Calculated properties

A 2D sheet of YCl [R$\bar{3}$m] (1-layer) was studied in LDA, where its formation energy per atom equals -1.64 eV per atom.